Calculated properties

formula, space group, system, theory, remark, result
Li7GaCr6O14, "R-3, #148", -, r2SCAN+U, -, total magnetic moment per atom 0.00 Bohr magnetons per atom
CoSO3·5H2O, "P1, #1", -, HSE06, -, calculated VBM–CBM gap 4.89 eV
Zn3MoO6, "R3, #146", -, r²SCAN, -, crystallographic density Dx 5.82 g/cc; energy above the lowest-energy combination of other phases 118 meV per atom; E_coh 4.44 eV/atom
Ni2Pd2Au, "P-3, #147", -, "PBEsol+DMFT at 600 K with a fixed double counting, paramagnetic", -, gap in the paramagnetic DMFT spectral function 0.0 eV; DMFT mass enhancement 1.90; DMFT electronic specific heat coefficient per formula unit 51.6 mJ/(mol K²); largest instantaneous local magnetic moment along one axis from DMFT 1.06 Bohr magnetons; largest long-lived local moment along one axis in paramagnetic DMFT 0.40 Bohr magnetons
ZrTiCr2Ge2, "P-62m, #189", -, r²SCAN, -, calculated VBM–CBM gap 0.00 eV
TiMo2In, "P4mm, #99", -, r²SCAN, -, mean atomic volume 17.0 Å³ per atom
Co10GeB3, "Fm-3m, #225", -, r²SCAN, -, E_f -0.08 eV/atom
CrMn4B3, "I4/mcm, #140", -, r²SCAN, -, largest atom-resolved magnetic moment 2.24 Bohr magnetons; spontaneous magnetization 1.14 T; unsigned degree of spin polarisation at EF 68 %
NaLiMn2As2, "P4/nmm, #129", -, r²SCAN, -, shear modulus μ 29 GPa; Young's modulus E 71 GPa
Cu3SiO5, "P21/m, #11", -, r²SCAN, the magnetic order is undecided, largest atom-resolved magnetic moment 0.64 Bohr magnetons; spontaneous magnetization 0.00 T; FM stabilisation energy against the most favourable competing order -26 meV per magnetic atom
CrCoIrPdPtZn3, P4/nmm, -, r²SCAN, -, crystallographic density Dx 12.33 g/cc; energy above the lowest-energy combination of other phases 66 meV per atom; E_coh 4.03 eV/atom; total DOS at the Fermi energy 0.53 per eV per atom
MoMn3As3, "C2/m, #12", -, r2SCAN+rVV10, -, E_f -0.37 eV/atom
WN2, "Cm, #8", -, r²SCAN, -, total magnetic moment per atom 0.00 Bohr magnetons per atom
La4Fe6O15, Cm, (20-1) surface, r²SCAN, may be polar, specific surface energy 1.05 J/m2
Mn2ZnAs2, "P42/nmc, #137", -, r²SCAN, -, energy above the lowest-energy combination of other phases 5 meV per atom
NaLi6Ni2N3, "P-3m1, #164", -, r²SCAN, -, E_f -0.35 eV/atom